DFT results

| crystal | symmetry | system | functional | remark | result | experimental value |
|---|---|---|---|---|---|---|
| AlB2-type zirconium boride | P6/mmm | Zn-on-Zr substitution (ZnZr), substituted fraction x = 1/8 | HSE06 | - | density of states within about 0.4 eV of the Fermi level 0.109 states/eV per atom | - |
| In3AlN3As | Pm | Te-on-As substitution (TeAs), substituted fraction x = 1/4 | r2SCAN+D3(BJ) | doubtful: the cells may differ in a second way, such as a distortion that only some of them made, so their differences needn't come from the stated change | density of states within about 0.4 eV of the Fermi level 0.150 states/eV per atom | - |
| AuCu3-type UPb3 | Pm-3m | - | vdW-DF2 | not the ground state | density of states within about 0.4 eV of the Fermi level 2.026 states/eV per atom; spin polarisation near the Fermi level 63.69 %; largest spin moment on one atom 2.389 μB | ordered moment = 1.7 μB (AuCu3 type, for U, neutron diffraction or Mössbauer) |
| Cs2TcCl4I2 | I4/mmm | neutral Tc-site vacancy (VTc), periodic cell with 36 atoms | r²SCAN | - | density of states within about 0.4 eV of the Fermi level 0.634 states/eV per atom | - |
| HfCrPt6 | P4/mmm | - | HSE06 | - | density of states within about 0.4 eV of the Fermi level 0.519 states/eV per atom; spin polarisation near the Fermi level 11.82 %; largest spin moment on one atom 3.536 μB | - |
| Ag2Al3 | R-3m | neutral Ag vacancy, 35-atom cell | OFR2 | - | density of states within about 0.4 eV of the Fermi level 0.322 states/eV per atom | - |
| α-niobium hemicarbide | Pnma | - | PBEsol | - | density of states within about 0.4 eV of the Fermi level 0.477 states/eV per atom | - |
| Nb2Fe3Co | R-3m | Ni-on-Fe substitution (NiFe), substituted fraction x = 1/12 | HISS | doubtful: the cell isn't fully relaxed | density of states within about 0.4 eV of the Fermi level 0.443 states/eV per atom; spin polarisation near the Fermi level 39.18 %; net spin moment of the cell 41.14 μB; largest spin moment on one atom 3.438 μB | - |
| CoCuPt2NiAl5 | Amm2 | - | HSE12 | - | density of states within about 0.4 eV of the Fermi level 0.203 states/eV per atom; spin polarisation near the Fermi level -3.01 %; largest spin moment on one atom 1.635 μB | - |
| Ti4AuC2As | P-6m2 | Li-on-Au substitution (LiAu), substituted fraction x = 1/4 | LDA | - | density of states within about 0.4 eV of the Fermi level 0.700 states/eV per atom | - |
| L21 MnFe2Si | - | Pt-on-Si substitution (PtSi), substituted fraction x = 1/8 | MS0 | - | density of states within about 0.4 eV of the Fermi level 0.661 states/eV per atom; spin polarisation near the Fermi level 58.23 %; net spin moment of the cell 25.27 μB; largest spin moment on one atom 2.561 μB | - |
| W4Ge3Si5 | Amm2 | - | optB88-vdW | - | density of states within about 0.4 eV of the Fermi level 0.184 states/eV per atom | - |
| NaBa3IrO6 | R-3c | - | PBEsol | - | density of states within about 0.4 eV of the Fermi level 0.420 states/eV per atom; spin polarisation near the Fermi level -54.85 %; largest spin moment on one atom 0.889 μB | - |
| Ni2Zn3Ge | Fd-3m | - | PBEsol | - | density of states within about 0.4 eV of the Fermi level 0.332 states/eV per atom | - |
| PtTa2S6 | C2/m | Br-on-S substitution (BrS) (site 2 of 3), substituted fraction x = 1/18 | BEEF-vdW | - | density of states within about 0.4 eV of the Fermi level 0.147 states/eV per atom | - |
| SrMg2Rh2 | I4/mmm | - | SOGGA | - | density of states within about 0.4 eV of the Fermi level 0.594 states/eV per atom | - |
| CrMn2Ni | Fm-3m | Au substituting for Ni, 1 in 8 | PBEsol | doubtful | density of states within about 0.4 eV of the Fermi level 1.125 states/eV per atom; spin polarisation near the Fermi level -36.08 %; net spin moment of the cell 32.71 μB; largest spin moment on one atom 2.482 μB | - |
| Mg3ZrIr4 | P4/mmm | - | HISS | - | density of states within about 0.4 eV of the Fermi level 0.270 states/eV per atom | - |
| Sr4BiP2 | I-42d | Sn substituting for Bi, 25% Sn | PBEsol | - | density of states within about 0.4 eV of the Fermi level 0.654 states/eV per atom | - |
| TiNbCo6 | Fm-3m | Hf substituting for Ti, 1 in 4 | r2SCAN-L | - | density of states within about 0.4 eV of the Fermi level 1.132 states/eV per atom | - |
| LaY5As6 | C2/m | - | r²SCAN | - | density of states within about 0.4 eV of the Fermi level 0.079 states/eV per atom | - |
| Sr2Zn4Ga3Ge | C222 | neutral Ga-on-Zn antisite (GaZn) (site 3 of 3), periodic cell with 30 atoms | r2SCAN+D3(BJ) | - | density of states within about 0.4 eV of the Fermi level 0.314 states/eV per atom | - |
| Ti3Ta3Ge4 | Amm2 | - | PBEsol | - | density of states within about 0.4 eV of the Fermi level 0.398 states/eV per atom | - |
| RuZn6 | Fm-3m | - | SCAN+rVV10 | - | density of states within about 0.4 eV of the Fermi level 0.329 states/eV per atom | - |
| BaGe6 | P2_1/m | Sr-on-Ba substitution (SrBa), substituted fraction x = 1/4 | PBEsol | - | density of states within about 0.4 eV of the Fermi level 0.310 states/eV per atom | - |
| gamma-TiAl | P4/mmm | - | HSE12 | - | density of states within about 0.4 eV of the Fermi level 0.499 states/eV per atom | - |
| Ir2Zn2Ga | P4/mbm | - | HSE06 | - | density of states within about 0.4 eV of the Fermi level 0.208 states/eV per atom | - |
| PtAl4Si | R-3m | neutral Pt-site vacancy (VPt), periodic cell with 24 atoms | HISS | - | density of states within about 0.4 eV of the Fermi level 0.249 states/eV per atom | - |
| FePd8 | I4/mmm | - | PBEsol | - | density of states within about 0.4 eV of the Fermi level 1.053 states/eV per atom; spin polarisation near the Fermi level -15.82 %; largest spin moment on one atom 3.346 μB | - |
| Mo3VSe8 | P-6m2 | Ga-on-Mo substitution (Ga_Mo) (site 2 of 2), substituted fraction x = 1/9 | HSE06 | doubtful: the run may have ended in a false, metastable or unconverged electronic or spin state | density of states within about 0.4 eV of the Fermi level 0.179 states/eV per atom; spin polarisation near the Fermi level 6.49 %; net spin moment of the cell 3.002 μB | - |
| LaAg5 | F-43m | neutral B interstitial, 24-atom cell | HSE06 | - | density of states within about 0.4 eV of the Fermi level 0.400 states/eV per atom | - |
| SrZnGa2Sn | Imm2 | neutral Ga-site vacancy (VGa) (5-fold site), periodic cell with 25 atoms | optB88-vdW | - | density of states within about 0.4 eV of the Fermi level 0.313 states/eV per atom | - |